DFT results

the (112) Ni2CuIn surface (#139) (NM calculation) was studied in DFT-r2SCAN, where its specific surface energy equals 1.45 J/m^2.
Within DFT-r2SCAN, the (0001) Ba2Sr(AsO4)2 surface (#166) is found to have a specific surface energy of 0.52 J/m^2.
the (01-1) Sb(N3)3 surface (#2) was studied in r2SCAN+rVV10, where its specific surface energy equals 0.22 J/m^2.
Within DFT-r2SCAN, the (101) Ge2TcSi21O48 surface (#1) is found to have a specific surface energy of 1.27 J/m^2.